Relaxed structures from a DFT study of Fe on Mg's site in MgO (Fm-3m)

They can include metastable forms, forms that only their symmetry keeps from distorting, and reference structures, such as a clean host or a free molecule. Many lattices were held, and may come from another functional. Learned potentials proposed many of the starting structures, and made any amorphous part.

A supercell with the defect (1 Fe, 79 Mg and 80 O atoms, charge -1, net moment 3 μB), relaxed in HSE06:
160
Lattice="4.2038 8.4076 -8.4076 8.4076 8.4076 4.2038 8.4076 -8.4076 4.2038" pbc="T T T"
Mg 4.204 6.332 -6.332
O 6.307 6.305 -6.306
Mg 6.281 8.41 -6.328
O 8.42 8.407 -6.294
O 8.394 2.112 -4.206
Mg 10.536 2.079 -4.202
O 2.102 4.204 -4.204
Mg 4.201 4.207 -4.206
O 6.305 4.206 -4.204
Mg 8.41 4.201 -4.207
O 10.498 4.217 -4.204
O 4.202 6.295 -4.19
Mg 6.299 6.309 -4.207
O 8.405 6.306 -4.204
Mg 10.505 6.306 -4.204
O 6.315 8.407 -4.19
Mg 8.402 8.407 -4.207
O 10.511 8.408 -4.201
O 8.405 10.509 -4.204
Mg 10.505 10.508 -4.205
O 10.498 12.597 -4.204
O 12.611 14.585 -4.203
Mg 6.306 0 -2.102
O 8.395 0 -2.094
Mg 10.536 0.003 -2.127
O 2.103 2.102 -2.102
Mg 4.201 2.098 -2.096
O 6.306 2.103 -2.102
Mg 8.411 2.098 -2.108
O 10.508 2.103 -2.101
Mg 12.611 2.074 -2.131
O 14.714 2.103 -2.101
O 4.204 4.202 -2.101
Mg 6.306 4.204 -2.102
O 8.408 4.201 -2.103
Mg 10.513 4.201 -2.105
O 12.611 4.218 -2.09
Mg 14.709 4.2 -2.106
O 6.306 6.304 -2.101
Mg 8.407 6.301 -2.104
O 10.51 6.307 -2.104
Mg 12.61 6.306 -2.097
O 14.712 6.307 -2.102
Mg 16.819 6.309 -2.097
Mg 6.306 8.408 -2.101
O 8.41 8.408 -2.107
Mg 10.512 8.407 -2.102
O 12.614 8.408 -2.104
Mg 14.712 8.408 -2.104
Mg 8.407 10.514 -2.104
O 10.51 10.508 -2.103
Mg 12.61 10.509 -2.097
O 14.711 10.508 -2.102
Mg 16.818 10.507 -2.097
Mg 10.514 12.615 -2.105
O 12.611 12.597 -2.09
Mg 14.709 12.615 -2.106
O 12.612 -0.001 -1.975
Mg 6.308 -2.107 0
O 8.408 -2.102 -0.003
Mg 10.514 -2.099 -0.004
O 2.22 0.001 0.001
Mg 4.228 0 0.001
O 6.311 0 0.002
Mg 8.411 0 -0.006
O 10.497 0 0.013
Mg 12.61 0 0.022
Mg 2.08 2.082 0.002
O 4.217 2.113 0.001
Mg 6.309 2.107 0
O 8.408 2.101 -0.003
Mg 10.514 2.099 -0.003
O 12.61 2.113 0.014
Mg 14.706 2.098 -0.003
Mg 4.203 4.202 0.003
O 6.307 4.206 0
Mg 8.411 4.206 0.002
O 10.51 4.204 0
Mg 12.608 4.201 -0.001
O 14.712 4.202 0
Mg 16.816 4.206 -0.003
Mg 6.313 6.31 0.005
O 8.41 6.294 -0.014
Mg 10.505 6.308 0.003
O 12.611 6.306 0.003
Mg 14.71 6.301 0
O 16.802 6.295 -0.001
Mg 18.941 6.327 -0.003
Mg 8.409 8.408 -0.022
O 10.522 8.408 -0.012
Mg 12.608 8.408 0.006
O 14.708 8.408 -0.002
Mg 16.791 8.408 -0.001
O 18.8 8.407 -0.001
Mg 10.505 10.507 0.004
O 12.611 10.509 0.003
Mg 14.71 10.514 0
O 8.408 8.408 1.974
O 4.204 -4.204 2.102
Mg 6.31 -4.207 2.106
O 8.408 -4.19 2.091
Mg 10.506 -4.206 2.105
Mg 4.201 -2.1 2.098
O 6.307 -2.1 2.102
Mg 8.408 -2.101 2.097
O 10.509 -2.1 2.104
Mg 12.612 -2.106 2.104
Mg 6.307 0 2.104
O 8.405 0 2.104
Mg 10.507 0 2.103
O 12.609 0 2.107
Mg 4.2 2.099 2.098
O 6.307 2.1 2.102
Mg 8.409 2.101 2.097
O 10.509 2.1 2.104
Mg 12.612 2.106 2.105
O 14.713 2.103 2.102
O 4.204 4.204 2.102
Mg 6.31 4.208 2.106
O 8.408 4.189 2.09
Mg 10.506 4.207 2.106
O 12.611 4.206 2.103
Mg 14.713 4.204 2.102
O 16.815 4.206 2.101
O 6.305 6.304 2.101
Mg 8.408 6.334 2.131
O 10.512 6.304 2.101
Mg 12.608 6.31 2.108
O 14.713 6.304 2.102
Mg 16.818 6.309 2.096
O 18.916 6.306 2.101
Mg 10.485 8.404 2.126
O 12.624 8.408 2.094
O 8.409 -6.178 4.203
Mg 8.408 -4.182 4.204
O 10.522 -4.19 4.204
O 8.408 -2.094 4.204
Mg 10.514 -2.101 4.205
O 12.614 -2.101 4.204
Mg 8.408 0 4.204
O 10.507 0 4.201
Mg 12.617 0 4.207
O 14.704 0 4.191
O 8.408 2.094 4.204
Mg 10.514 2.101 4.205
O 12.614 2.102 4.204
Mg 14.72 2.098 4.208
O 16.817 2.113 4.191
Mg 8.408 4.181 4.204
O 10.521 4.19 4.204
Mg 12.609 4.207 4.207
O 14.714 4.202 4.204
Mg 16.818 4.201 4.206
Mg 10.484 6.329 4.202
O 12.624 6.295 4.206
Fe 8.409 8.408 4.201
O 12.598 0 6.294
Mg 14.738 -0.002 6.328
O 14.712 2.102 6.306
Mg 16.816 2.076 6.332
